First-principles data

Q: What does r2SCAN meta-GGA give for silica [#20]?
A: The density-of-states mass of conduction electrons is 0.55 m0, the NC (300 K) is 1e+19 cm⁻³, the splitting between the lowest and second-lowest conduction bands is 2.05 eV, the effective mass of holes is 2.8 m0, the density of states effective mass of holes is 6.8 m0 and the effective density of states in the valence band at 300 K is 4.5e+20 cm⁻³.

Q: What does r2SCAN+U give for Cs2CrCl5·4H2O [C2/c]?
A: The magnetic moment is 0.15 Bohr magnetons per atom.

Q: What does r2SCAN meta-GGA give for LiAgF5 [I-4]?
A: The Ag 4d PDOS at EF (states/eV/Ag atom) is 0.20 and the F 2p PDOS at EF (states/eV/F atom) is 0.056.

Task: estimate the r2SCAN meta-GGA result for MgAuZn3 [P21/m].
Answer: enthalpy of formation -0.21 eV atom⁻¹

Task: estimate the r2SCAN meta-GGA result for La3NiGe2 [#62].
Answer: Vzz(Ni) 8.22 ×10²¹ V/m², η of the EFG at Ni 0.42, magnitude of the Ni quadrupole coupling constant 32.2 MHz and highest pure quadrupole resonance frequency of nickel 16.6 MHz

Task: estimate the r2SCAN+U result for CsNaNpCl6 [#163].
Answer: average Bader charge of Cs 0.91 e, average Bader charge of Na 0.89 e, average Bader charge of Np 2.37 e and average Bader charge of Cl -0.70 e

Q: What does r2SCAN meta-GGA give for Ra3CdNb2O9 [#164]?
A: The average Bader charge of Ra is 1.64 e, the average Bader charge of Cd is 1.33 e, the average Bader charge of Nb is 2.80 e and the average Bader charge of O is -1.32 e.

Task: estimate the r2SCAN meta-GGA result for TiPt4In [#63].
Answer: enthalpy of formation -0.77 eV atom⁻¹

Q: What does r2SCAN meta-GGA give for RaSrN4 [#5]?
A: The mean atomic volume is 17.9 Å^3/atom.

Task: estimate the r2SCAN+rVV10 result for C22H26N4O2S2 [P-1].
Answer: E_hull 147 meV per atom, energy of cohesion 4.82 eV atom⁻¹ and ρ_calc 1.43 g cm⁻³

Task: estimate the r2SCAN meta-GGA result for Sr2Mg4Ag3Zn [#115].
Answer: average Bader volume per Sr atom 22.0 Å³, average Bader volume per Mg atom 10.0 Å³, average Bader volume per Ag atom 44.0 Å³ and average Bader volume per Zn atom 33.6 Å³

Task: estimate the r2SCAN meta-GGA result for KDyMo2O8 [#60].
Answer: m*h,∥c 2.1 m0 and hole effective mass along the a axis 3.0 m0

Task: estimate the HSE06 hybrid DFT result for Hf2TiPd4P4 [#6].
Answer: bandgap calculated with spin–orbit coupling (SOC) 0.00 eV

Task: estimate the r2SCAN+rVV10 result for C2H6ONCl [P21/m].
Answer: E_hull 119 meV per atom, energy of cohesion 4.05 eV atom⁻¹ and ρ_calc 1.49 g cm⁻³

Q: What does r2SCAN meta-GGA give for Ba4MgSn3O12 [#229]?
A: The mean atomic volume is 14.2 Å^3/atom.

Task: estimate the r2SCAN meta-GGA result for PdAu2Zn7 [P3m1].
Answer: mean atomic volume 16.1 Å^3/atom